First-principles data

bare amorphous HfO2, reaction Hf* + CH3OH(g) → Hf(OCH3)* + H* (on O) at a top Hf atom (originally bonded to 5 O), 1.19 nm² cell / HSE06-D3(BJ)//r²SCAN+rVV10 (remark: not checked against measurements; one patch of a glass that a learned potential made) / reaction energy of the ligand's uptake: -2.42 eV
hydrogen interstitial (H_i) in a-In-Ga-Zn-O with In:Ga:Zn = 2:1:2, 2-Zn environment, 4-site mean / hybrid DFT (HSE06) (remark: a learned potential made the glass; not checked against measurements; in r2SCAN it would probably ionise first at some sites) / lowest saddle-point energy relative to the initial site for one H hop between metals, q = -1: 0.68 eV